First-principles data

We ran r²SCAN on CuNi3Pd2Te8 (R3m) and found that its sizes of spin moments (with spin-orbit coupling, Ni) is 0.14 μB and its net spin moment (with spin-orbit coupling) is 0.18 μB per formula unit.
We ran r2SCAN+U+rVV10 on monoclinic Ni(BF4)2 (C2/c) and found that its mean Bader charge (Ni) is 1.53 e, its mean Bader charge (B) is 2.52 e and its mean Bader charge (F) is -0.82 e.
We ran r²SCAN on trigonal BaCd2F6 (P-31m) and found that its electron density of states mass is 0.57 m_e, its effective density of conduction states at 300 K is 1.1e+19 per cm³, its distance to the next conduction band is 3.72 eV, its hole mass is 11 m_e, its hole density of states mass is 14 m_e and its effective density of valence states at 300 K is 1.3e+21 per cm³.
We ran r2SCAN+rVV10 on triclinic C22H18CoN2O10 (P-1) and found that its formation energy is -0.4 eV per atom.
When tetragonal Hf2NbRu5B2 (P4/mbm) is calculated with r²SCAN, the plasma frequency is 2.76 eV, the rms Fermi velocity is 3.68 ×10⁵ m/s, the resistivity times mean free path is 25.4 ×10⁻¹⁶ Ω m², the lowest plasma frequency is 2.61 eV, the highest plasma frequency is 3.05 eV and the resistivity times mean free path along best axis is 18.5 ×10⁻¹⁶ Ω m².
When orthorhombic SrTeSe3 (Pnma) is calculated with r2SCAN+rVV10, the field gradient Vzz (Sr) is -3.30 ×10²¹ V/m², the field gradient's asymmetry (Sr) is 0.25, the quadrupole coupling size (Sr) is 24.3 MHz, the highest NQR line (Sr) is 4.04 MHz, the field gradient Vzz (Te) is -27.3 ×10²¹ V/m² and the field gradient's asymmetry (Te) is 0.09.
When Pt3IrTe8 (C2/m) is calculated with r2SCAN+rVV10, the interband ε2 (0.5 eV) is 23, the interband ε2 (0.75 eV) is 28, the interband ε2 (1 eV) is 36, the interband ε2 (1.25 eV) is 31, the interband ε2 (1.5 eV) is 29 and the interband ε2 (2 eV) is 25.
We ran r²SCAN on tetragonal ScAuIn2 (P4/mmm) and found that its theoretical band gap with spin-orbit coupling is 0.00 eV.
We ran r²SCAN on tetragonal Ba2Au4Ga3Ge (P-4m2) and found that its interband ε2 (0.5 eV) is 77, its interband ε2 (0.75 eV) is 46, its interband ε2 (1 eV) is 38, its interband ε2 (1.25 eV) is 32, its interband ε2 (1.5 eV) is 25 and its interband ε2 (2 eV) is 22.
When trigonal Ba4Ta2O9 (P-3c1) is calculated with r²SCAN, the mean electron effective mass is 1.40 electron masses.
We ran HSE on monoclinic YCuSe2 (C2/m) and found that its theoretical least direct gap is 2.04 eV and its theoretical band gap with spin-orbit coupling is 1.91 eV.
When LiBaCeSe3 (Cmcm) is calculated with HSE, the theoretical least direct gap is 2.65 eV.
We ran r²SCAN on cubic Ti4Rh7Si6 (Im-3m) and found that its field gradient Vzz (Ti) is 9.03 ×10²¹ V/m², its field gradient's asymmetry (Ti) is 0.00, its quadrupole coupling size (Ti) is 53.9 MHz, its highest NQR line (Ti) is 11.6 MHz, its field gradient Vzz (Si) is 0.73 ×10²¹ V/m² and its field gradient's asymmetry (Si) is 0.00.
When orthorhombic Y2AgSe (Cmcm) is calculated with r²SCAN, the bulk modulus is 76 GPa.
We ran r²SCAN on monoclinic Tl2W2O7 (P21/c) and found that its volume is 15 Å³ per atom.
When Rb2NiPu3O12 (P-1) is calculated with r2SCAN+U, the sizes of spin moments (with spin-orbit coupling, Ni) is 1.64 μB and the net spin moment (with spin-orbit coupling) is 5.81 μB per formula unit.